{"formula": "Zr₂CuGe₄", "sg": "Cmcm", "xc": "r2SCAN", "formation enthalpy [eV/atom]": -0.56}